Simulation summary

A (211)-oriented surface of In₃SiS₄ (I4̄3m, no. 217) was studied in r2SCAN (remark: perhaps lowered by a distortion), where its surface energy σ equals 0.08 J/m². A (211)-oriented surface of Al₄Ga₃Cu₃ (Im3̄m, no. 229) was studied in r2SCAN, where its surface energy σ equals 0.80 J/m². A (111)-oriented surface of PdSi₆₄ (P4̄3m, no. 215) was studied in r2SCAN (remark: may be polar), where its surface energy σ equals 1.61 J/m². Within r2SCAN, a (011̄1)-oriented surface of Be₂Ni₂P (P3m1, no. 156) (no spin) is found to have a surface energy σ of 1.94 J/m².